compound  space group  case  theory  remark  result  lab value
ordered W0.125Mo0.875N  P3m1  -  LDA  doubtful: it includes the strain energy of another functional's geometry  formation enthalpy -0.81 eV atom⁻¹  -
BiSbCr2O6  R3  -  HSE06  -  calculated electronic band gap 1.83 eV  -
ordered MgSn0.5Si0.5N2  I-4  P = 2 GPa  PBEsol  -  cell volume per atom 12.0 Å3/atom  -
Bi6S2Se3Te4  Cm  -  PET-OMat-S+D3(BJ) (machine-learned potential)  without LO-TO splitting  highest optical phonon frequency at Γ 192 cm-1  -
lithium niobate-type TiFeO3  -  -  WC  -  N(E) within ~0.2 eV of EF 0.496 states/eV per atom; spin polarization near the Fermi level -100 %; maximum local spin moment 3.342 μ_B  TiFeO3 (ilmenite, R-3): ordered moment = 4 μB (for Fe)
Co3NiSi8  Pm-3m  +2.4% uniaxial strain along [001]  PBE  -  N(E) within ~0.4 eV of EF 0.306 states/eV per atom; E_strained − E_unstrained 2.111 meV per atom; uniaxial tensile stress (negative in compression) 2.388 GPa  -
HfZr3O8  P1  -3% biaxial strain in the (001) plane  PBE  -  lattice parameter a 5.024 Å; cell parameter along the b axis 5.074 Å; length of lattice vector c 5.503 Å; ρ 6.942 g/cc; average nearest-neighbor distance 2.048 Å; d_min(Zr–first shell) 2.011 Å  -
Fe4CdB4Pb  Cmmm  -  r2SCAN  doubtful: it includes the strain energy of another functional's geometry  formation enthalpy 0.13 eV atom⁻¹  -
Ti2NbRu3  P4/mmm  -  MACE-MPA-0 (machine-learned potential)  -  formation enthalpy -0.58 eV atom⁻¹  -
S  P3221  +1.5% biaxial strain in the (0001) plane, other dimensions held  LDA  -  calculated smallest direct gap 1.998 eV  -
ordered Sn0.125Si0.875C  R3m  +6.75% shear deformation between [11-20] and [1-100]  PET-MAD-S 1.6 (machine-learned potential)  -  E_strained − E_unstrained 27.05 meV per atom; τ 11.79 GPa  -
CsZnBr3  P63/mmc  -  PET-OMat-S (machine-learned potential)  -  arithmetic mean of the Voigt and Reuss shear moduli 4.00 GPa; VRH-averaged elastic modulus E 10.76 GPa; elastic stiffness c11 18.62 GPa; elastic stiffness c12 7.60 GPa; elastic stiffness c13 4.23 GPa; elastic stiffness c33 36.89 GPa  -
In5N2As3  R3m  uniaxial strain ∥ [0001]: +1.6%  r2SCAN  -  N(E) within ~0.2 eV of EF 0.133 states/eV per atom  -
B6N5P  R3  -2.4% isotropic strain within the (0001) plane  PBE  -  effective mass of electrons 0.41 m_0  -
Na2TiMoO6  P4/mmm  -  PBE  -  cell volume per atom 11.7 Å3/atom  -
AlSb  F-43m  -  r2SCAN  -  hole eff. mass (directional harmonic avg.) 0.199 m_0  hole mass = 0.4 m_e (zincblende, 300 K)
FeCoS2  Imm2  -  r2SCAN  -  N(E) within ~0.2 eV of EF 0.602 states/eV per atom  -
PbSn9  C2  P = 1 GPa  PBEsol  -  ρ 7.889 g/cc; average nearest-neighbor distance 3.002 Å; d_min(Sn–first shell) 2.975 Å; longest Sn bond length in the first coordination shell 3.211 Å; relative volume change -1.776 %  -
zinc-blende Sn0.5Ge0.5  -  P = 4 GPa  PBEsol  without LO-TO splitting  highest optical phonon frequency at Γ 248 cm-1  -
Nb3Ta3PtAl  R3  +1.5% isotropic strain within the (0001) plane  r2SCAN  -  cell volume per atom 17.6 Å3/atom  -
ZrTiCo2As2  P-4m2  -  LDA  doubtful  effective mass of electrons 2.00 m_0  -
ZrTiGe2  Amm2  -  RPBE  -  N(E) within ~0.2 eV of EF 0.403 states/eV per atom  -
SnGeSi4  P3m1  +1.5% uniaxial strain along [1-100], other dimensions held  PBE  -  E_strained − E_unstrained 2.246 meV per atom; uniaxial tensile stress (negative in compression) 2.035 GPa  -
TaS2  -  nanosheet, isotropic in-plane strain of +3%  PBEsol  without LO-TO splitting  highest optical phonon frequency at Γ 359 cm-1  -
ZrWMo2Si4  Pmm2  -  PBE  -  N(E) within ~0.2 eV of EF 0.473 states/eV per atom  -
FePt2Ni  P4/mmm  uniaxial strain ∥ [001]: -2.4%  MACE-MPA-0 (machine-learned potential)  -  cell volume per atom 13.7 Å3/atom  -
In2AuSb3  Cm  P1-ordered  RPBE  -  N(E) within ~0.4 eV of EF 0.473 states/eV per atom  -
LiSbSe2  R-3m  -  r²SCAN+D3(BJ)  -  effective mass of electrons 0.20 m_0  -
ordered W0.5Mo0.5SSe  P-3m1  uniaxial strain ∥ [1-100]: -1%  r²SCAN+D3(BJ)  -  hole eff. mass (directional harmonic avg.) 1.156 m_0; E_strained − E_unstrained 1.325 meV per atom; uniaxial tensile stress (negative in compression) -2.121 GPa  -
Ta2S5  Cmmm  P = 1.5 GPa  PBEsol  -  cell volume per atom 23.4 Å3/atom  -
WReS2Se2  P-6m2  P = 6 GPa  PBEsol  -  spin polarization near the Fermi level 12.45 %; maximum local spin moment 0.148 μ_B  -
MoWO6  P4/mmm  +1.5% biaxial strain in the (001) plane  PBE  -  lattice parameter a 5.493 Å; length of lattice vector c 3.818 Å; ρ 5.417 g/cc; average nearest-neighbor distance 1.924 Å; d_min(O–first shell) 1.909 Å; longest O bond length in the first coordination shell 1.945 Å  -